| compound | space group | case | method | net magnetic moment μ [μB per atom] |
|---|---|---|---|---|
| CuV2O6 | P-1 | -1% uniaxial strain along [001] | WC | 0.1 |
| SrCuO2 | P4/mmm | on the lattice of CaCuO2 | OFR2 | 0.0 |